Calculated properties

Compound; Functional; Energy relative to the C2221 structure [meV/atom]
α-cristobalite silicon dioxide; SevenNet-0 (machine-learned potential); -2.10
ice XI (water); PBE+D3(BJ); -36.60